[PBE+D3(BJ)] VCl2 (space group #12), +2.25% biaxial strain parallel to (001): volume per atom = 20.7 Å3/atom
[GGA-PBEsol] MgCuZn (space group Imma): volume per atom = 14.7 Å3/atom